First-principles data

GGA-PBE gives triclinic potassium tetrafluoromanganate(III) (KMnF4) (P-1) an E_f of -2.62 eV atom⁻¹.
r²SCAN+U+rVV10 gives orthorhombic Br6Fe2Mg (Pnnm) an E_f of -1.08 eV atom⁻¹.